DFT results

LAK on r2SCAN geometries gives an O atom (bonded to 3 Zn; 3.50 Å from the defect) at an O vacancy holding one H (charge -1; as H on metal; the missing O was bonded to 4 Zn; nearest metals Zn at 1.3 Å, Zn at 1.7 Å, Zn at 1.7 Å, Zn at 2.8 Å and In at 3.3 Å) in amorphous In-Zn mixed oxide with a molar In-to-Zn ratio of 1:3 (remark: such values missed their lab check; a learned potential made the glass; it may ionize in a larger cell; metals trap two of the electrons, and in HSE06 such forms are almost never as stable as charge +1; includes a lasting rearrangement of the glass) a nuclear quadrupole coupling constant C_Q of ¹⁷O of 4.05 MHz.
transition-state theory on rev-vdW-DF2//r2SCAN+rVV10 predicts that the reaction O-H* + HfCp(NMe2)3 → O-Hf(C5H5)(NMe2)2* + HNMe2 (HfCp(NMe2)3 = (cyclopentadienyl)tris(dimethylamido)hafnium) at a full inhibitor layer of butyl(dimethylamino)dimethylsilane (bound by SiMe2(nBu)(NMe2) + H* → SiC6H15* + C2H7N; 2.1 per nm²), less one molecule per cell, on non-crystalline SiO2 with 4.1 surface OH groups per square nanometer (1.45 nm² cell, gas at 10 Pa) (remark: not checked against measurements; an unconfirmed saddle; one patch of a glass that a learned potential made; the slab has a lower form; with estimated vibrations) has a log₁₀ of the net reaction rate per surface site (s⁻¹) at 150 °C, side reactions ignored of 4.1, a log₁₀ of the net reaction rate per surface site (s⁻¹) at 250 °C, side reactions ignored of 3.8 and a log₁₀ of the net reaction rate per surface site (s⁻¹) at 350 °C, side reactions ignored of 2.9.
r²SCAN gives the (-121) twin interface in monoclinic HfO2 (remark: not checked against measurements) a work of separation into two free surfaces of 1.91 J/m2.
RPBE//rev-vdW-DF2 predicts that the bond-breaking step that turns adsorbed HCN into adsorbed CH plus nitrogen adatom on Co/Si-terminated CoSi2(110) has an activation barrier relative to the adsorbed reactant of 1.12 eV and an ETS − E(gas-phase reactant) of 0.34 eV.